Computed values

adsorbed N₂ on clean TiN(100), coverage 0.86 per nm², intact / r²SCAN+rVV10 (remark: the program warned about an electronic state) / shortest bond length between an N atom of the adsorbate and an Ti atom of the surface 2.17 Å / largest-magnitude change in N-N bond length on adsorption (signed) 0.015 Å